Simulation summary

Calculations on the (100) surface of YScPb in I4/mmm (6.7 Å film) with DFT (PBE) yield a mean distance to the closest neighbouring atom of 3.140 angstrom, a slab thickness between the outermost nuclei of 4.886 angstrom and a shortest nearest-neighbor distance of 3.094 angstrom.
With DFT (PBEsol), we obtain for the (0001) beta-Si3N4 surface (4.4-Å-thick slab) a mean distance to the closest neighbouring atom of 1.671 angstrom, a slab thickness between the outermost nuclei of 3.617 angstrom and a shortest nearest-neighbor distance of 1.614 angstrom.
Calculations on a 2D slab of MoW3S7Te in Cm (number of layers: 1) with r2SCAN+D3(BJ) yield a mean distance to the closest neighbouring atom of 2.426 angstrom, a vertical distance between the top and bottom atoms of 3.615 angstrom, an a-axis length of 3.219 angstrom and a cell length b of 11.09 angstrom.
With DFT (PBE), we obtain for the (010) BiSb3S2Te4 surface in Cm (8.3-Å-thick slab) a mean distance to the closest neighbouring atom of 2.672 angstrom, a slab thickness between the outermost nuclei of 9.400 angstrom and a shortest nearest-neighbor distance of 2.430 angstrom.
With DFT (PBEsol), we obtain for the (11-20) surface of SrPtZnGa in R3m (6.5 Å film) a mean distance to the closest neighbouring atom of 2.632 angstrom, a slab thickness between the outermost nuclei of 5.156 angstrom and a shortest nearest-neighbor distance of 2.472 angstrom.
Calculations on the (11-20) hcp Ag surface (5.7-Å-thick slab) with DFT (PBEsol) yield a mean distance to the closest neighbouring atom of 2.755 angstrom, a slab thickness between the outermost nuclei of 4.083 angstrom and a shortest nearest-neighbor distance of 2.755 angstrom.
Calculations on a 2D slab of 1T-TaS2 in P-3m1 (number of layers: 3) with PBE+D3(BJ) yield a mean distance to the closest neighbouring atom of 2.467 angstrom, a vertical distance between the top and bottom atoms of 14.67 angstrom and an average interlayer distance d of 5.788 angstrom.
With DFT (PBE), we obtain for the (001) surface of anatase-type SnO2 in I41/amd (5.2 Å film) a mean distance to the closest neighbouring atom of 2.090 angstrom, a slab thickness between the outermost nuclei of 3.753 angstrom and a shortest nearest-neighbor distance of 2.080 angstrom.
Calculations on the (001) AlNO4 surface in P2_1 (7.9-Å-thick slab) with DFT (PBEsol) yield a mean distance to the closest neighbouring atom of 1.392 angstrom, a slab thickness between the outermost nuclei of 11.51 angstrom and a shortest nearest-neighbor distance of 1.190 angstrom.
Calculations on the (11-20) AlInPAs surface in R3m (6.1-Å-thick slab) with DFT (LDA) yield a mean distance to the closest neighbouring atom of 2.399 angstrom, a slab thickness between the outermost nuclei of 4.563 angstrom and a shortest nearest-neighbor distance of 2.312 angstrom.
Calculations on the (100) Pb4InTe5 surface in I4/mmm (6.8-Å-thick slab) with DFT (PBEsol) yield a mean distance to the closest neighbouring atom of 3.015 angstrom, a slab thickness between the outermost nuclei of 4.487 angstrom and a shortest nearest-neighbor distance of 2.925 angstrom.
Calculations on the (100) anatase TiO2 surface in I4_1/amd (5.7-Å-thick slab) with DFT (PBE) yield a mean distance to the closest neighbouring atom of 1.868 angstrom, a slab thickness between the outermost nuclei of 4.439 angstrom and a shortest nearest-neighbor distance of 1.801 angstrom.
Calculations on the (11-20) Al3CuAg surface in P3m1 (8.4-Å-thick slab) with DFT (PBEsol) yield a mean distance to the closest neighbouring atom of 2.528 angstrom, a slab thickness between the outermost nuclei of 6.718 angstrom and a shortest nearest-neighbor distance of 2.452 angstrom.
Calculations on the (110) surface of CsCl-type CsBr in Pm-3m (15.0 Å film) with DFT (PBEsol) yield a mean distance to the closest neighbouring atom of 3.636 angstrom, a slab thickness between the outermost nuclei of 11.94 angstrom and a shortest nearest-neighbor distance of 3.617 angstrom.
With PBE+D3(BJ), we obtain for a sheet of PbHgSeTe in P63mc (1 layer) a mean distance to the closest neighbouring atom of 2.811 angstrom, a vertical distance between the top and bottom atoms of 5.396 angstrom and an a-axis length of 4.382 angstrom.
Calculations on the (001) LiGe surface in I4_1/amd (22.9-Å-thick slab) with DFT (PBEsol) yield a mean distance to the closest neighbouring atom of 2.681 angstrom, a slab thickness between the outermost nuclei of 21.39 angstrom and a shortest nearest-neighbor distance of 2.621 angstrom.
Calculations on the (010) surface of Al5InAs6 in Cm (6.1 Å film) with DFT (PBEsol) yield a mean distance to the closest neighbouring atom of 2.466 angstrom, a slab thickness between the outermost nuclei of 4.800 angstrom and a shortest nearest-neighbor distance of 2.441 angstrom.
Calculations on the (10-10) NiAs-type NiTe surface (3.4-Å-thick slab) with DFT (PBEsol) yield a mean distance to the closest neighbouring atom of 2.550 angstrom, a slab thickness between the outermost nuclei of 1.902 angstrom and a shortest nearest-neighbor distance of 2.550 angstrom.
Calculations on the (001) Ti2ZrN3 surface in Immm (4.6-Å-thick slab) with DFT (r2SCAN) yield a mean distance to the closest neighbouring atom of 2.124 angstrom, a slab thickness between the outermost nuclei of 3.112 angstrom and a shortest nearest-neighbor distance of 2.057 angstrom.
With DFT (PBEsol), we obtain for the (001) B20 NiSi surface in P2_13 (8.9-Å-thick slab) a mean distance to the closest neighbouring atom of 2.308 angstrom, a slab thickness between the outermost nuclei of 7.632 angstrom and a shortest nearest-neighbor distance of 2.252 angstrom.
With DFT (PBE), we obtain for the (11-20) KO3Br surface in R3m (9.1-Å-thick slab) a mean distance to the closest neighbouring atom of 1.906 angstrom, a slab thickness between the outermost nuclei of 7.869 angstrom and a shortest nearest-neighbor distance of 1.680 angstrom.
With DFT (PBE), we obtain for the (010) GeSiN2O surface in Cc (5.7-Å-thick slab) a mean distance to the closest neighbouring atom of 1.683 angstrom, a slab thickness between the outermost nuclei of 4.379 angstrom and a shortest nearest-neighbor distance of 1.627 angstrom.
Calculations on the (010) TiSc2SiO7 surface in Cm (8.6-Å-thick slab) with DFT (LDA) yield a mean distance to the closest neighbouring atom of 1.758 angstrom, a slab thickness between the outermost nuclei of 7.593 angstrom and a shortest nearest-neighbor distance of 1.610 angstrom.
With DFT (PBE), we obtain for the (001) HgAg2Sr surface in Cmcm (11.3-Å-thick slab) a mean distance to the closest neighbouring atom of 2.954 angstrom, a slab thickness between the outermost nuclei of 10.07 angstrom and a shortest nearest-neighbor distance of 2.759 angstrom.
With DFT (LDA), we obtain for the (10-10) ZrCs2F6 surface in P-3m1 (10.7-Å-thick slab) a mean distance to the closest neighbouring atom of 2.192 angstrom, a slab thickness between the outermost nuclei of 8.633 angstrom and a shortest nearest-neighbor distance of 1.964 angstrom.
Calculations on the (110) PtPdSrAs2 surface in P4/nmm (4.4-Å-thick slab) with DFT (PBEsol) yield a mean distance to the closest neighbouring atom of 2.591 angstrom, a slab thickness between the outermost nuclei of 2.662 angstrom and a shortest nearest-neighbor distance of 2.481 angstrom.
Calculations on the (11-20) surface of La3ScGe3 in P-6m2 (11.7 Å film) with DFT (PBE) yield a mean distance to the closest neighbouring atom of 2.889 angstrom, a slab thickness between the outermost nuclei of 9.851 angstrom and a shortest nearest-neighbor distance of 2.656 angstrom.
With DFT (PBEsol), we obtain for the (010) surface of TiGeO4 in Cmmm (16.1 Å film) a mean distance to the closest neighbouring atom of 1.878 angstrom, a slab thickness between the outermost nuclei of 15.45 angstrom and a shortest nearest-neighbor distance of 1.804 angstrom.
Calculations on a (0001) film of Fe3Sn (about 8 Å thick, with Ga for the outermost Sn) with DFT (PBEsol) yield a mean distance to the closest neighbouring atom of 2.478 angstrom, a vertical distance between the top and bottom atoms of 6.427 angstrom and a separation between a replacement atom and the closest atom in the rest of the thin film of 2.669 angstrom.
Calculations on the (001) Sn4Ni3 surface in C2/m (10.0-Å-thick slab) with DFT (PBEsol) yield a mean distance to the closest neighbouring atom of 2.536 angstrom, a slab thickness between the outermost nuclei of 8.117 angstrom and a shortest nearest-neighbor distance of 2.462 angstrom.
Calculations on the (100) IrSbS surface in Pmn2_1 (5.8-Å-thick slab) with DFT (LDA) yield a mean distance to the closest neighbouring atom of 2.336 angstrom, a slab thickness between the outermost nuclei of 3.850 angstrom and a shortest nearest-neighbor distance of 2.199 angstrom.
With DFT (PBEsol), we obtain for the (110) CoFeB surface in Fmmm (3.6-Å-thick slab) a mean distance to the closest neighbouring atom of 1.957 angstrom, a slab thickness between the outermost nuclei of 2.440 angstrom and a shortest nearest-neighbor distance of 1.826 angstrom.